A (110) slab of tetragonal CdZnTe2 [No. 122] was studied in r2SCAN+rVV10, where its surface energy σ equals 0.4 J m-2.
A (01-14) slab of trigonal Cr2Ru3Al [No. 164] was studied in r2SCAN, where its surface energy σ equals 2.7 J m-2.
Within r2SCAN+U+rVV10, the (111) surface of Cs3MnCl5 [I4/mcm] is found to have a surface energy σ of 0.3 J m-2.
A (311) slab of monoclinic RbTlBiF6 [No. 14] was studied in r2SCAN (remark: perhaps lowered by a distortion), where its surface energy σ equals 0.2 J m-2.
Within r2SCAN, a (20-1) slab of monoclinic Si2B11P [No. 8] (remark: may be polar) is found to have a surface energy σ of 2.6 J m-2.
A (100) slab of tetragonal Fe2Pd3CuAl6 [No. 123] was studied in r2SCAN, where its surface energy σ equals 1.5 J m-2.
Within r2SCAN, the (21-30) surface of Zn2AuInO4 [P63/mmc] is found to have a surface energy σ of 1.1 J m-2.
Within r2SCAN+rVV10, a (114) slab of tetragonal HgGeSb2 [No. 122] (remark: perhaps lowered by a distortion) is found to have a surface energy σ of 0.6 J m-2.
A (010) slab of monoclinic Pb2TiReO6 [No. 12] was studied in r2SCAN, where its surface energy σ equals 1.0 J m-2.
Within r2SCAN, a (110) slab of B2 FeCo [No. 221] is found to have a surface energy σ of 2.7 J m-2.
Within r2SCAN, a (10-11) slab of hexagonal Nb2Mn3Al [No. 194] is found to have a surface energy σ of 2.4 J m-2.
A (1-11) slab of triclinic MgCdAs8 [No. 2] was studied in r2SCAN+rVV10, where its surface energy σ equals 0.7 J m-2.
Within r2SCAN, a (010) slab of monoclinic BiGaO3 [No. 8] (remark: perhaps lowered by a distortion) is found to have a surface energy σ of 0.8 J m-2.
Within r2SCAN, a (010) slab of monoclinic BaClF5 [No. 11] is found to have a surface energy σ of 0.3 J m-2.
Within PBEsol, a (112) slab of tetragonal Fe5Si3 [No. 140] is found to have a surface energy σ of 2.3 J m-2.
A (11-20) slab of rhombohedral V12Ni3Ga4N4S [No. 146] (ISPIN = 1) was studied in r2SCAN, where its surface energy σ equals 2.3 J m-2.